{"formula": "a-HfO₂ with an OH site density of 6.7 sites/nm²", "case": "reaction O-H* + Ti(NMe2)4 → O-Ti(NMe2)3* + HNMe2 (Ti(NMe2)4 = tetrakis(dimethylamido)titanium), 1.19 nm² of surface per supercell", "xc": "r2SCAN+rVV10", "remark": "one patch of a glass that a learned potential made; other bonds change too", "Bader charge of the reacting O atom at the transition state [e]": -1.32, "Bader charge of the reacting H atom at the transition state [e]": 0.57, "Bader charge of the reacting Ti atom at the transition state [e]": 2.14, "Bader charge of the reacting N atom at the transition state [e]": -1.20}
{"formula": "clean α-Al₂O₃(0001)", "case": "ligand transfer O* + COCl2 → O-COCl* + Cl*, which hands Cl to a top Al atom (originally bonded to 3 O), periodic surface cell, 1.37 nm² in area", "xc": "r2SCAN+rVV10", "Bader charge of the reacting O atom at the transition state [e]": -1.54, "Bader charge of the reacting Al atom at the transition state [e]": 2.56, "Bader charge of the reacting C atom at the transition state [e]": 1.48, "Bader charge of the reacting Cl atom at the transition state [e]": -0.61}
{"formula": "a-SiO₂ with an OH site density of 4.1 sites/nm²", "case": "reaction O-H* + Ru(tmm)(CO)3 → O-Ru(CO)3(tmm·H)* (Ru(tmm)(CO)3 = tricarbonyl(trimethylenemethane)ruthenium) at a full inhibitor layer of butanoic acid (bound by nPrCOOH + OH* → C4H7O2* + H2O; 3.4 per nm²), less one molecule per cell,, 1.45 nm² of surface per supercell", "xc": "r2SCAN+rVV10", "remark": "an unconfirmed saddle; one patch of a glass that a learned potential made; the slab has a lower form", "Bader charge of the reacting O atom at the transition state [e]": -1.52, "Bader charge of the reacting H atom at the transition state [e]": 0.22, "Bader charge of the reacting Ru atom at the transition state [e]": 0.97, "Bader charge of the reacting C atom at the transition state [e]": -0.17}